DFT results

* Pd solute at the Σ13 (431)/[-111] symmetrical tilt grain boundary of fcc Cu, one solute atom per 0.98 nm²: r²SCAN (remark: not checked against measurements) FS segregation energy with the solute in its most stable site on either fracture surface, substitutional site in bulk Cu as zero (negative = bound) -0.14 eV